Calculated properties

With r2SCAN, we obtain for a (051) slab of GaHg2MgCuTe5 [C2] a surface energy of 0.27 J/m². Calculations on a (0001) slab of Ta2ScCaO3N3 [R3] with r2SCAN yield a surface energy of 1.65 J/m². Calculations on a (201) slab of Mg2NaK3Si2O8 [Pca21] with r2SCAN+rVV10 (remark: may be polar) yield a surface energy of 1.09 J/m². Calculations on a (1-10) slab of MoCsOBr3F2 [P-1] with r2SCAN+rVV10 (remark: perhaps lowered by a distortion) yield a surface energy of 0.09 J/m².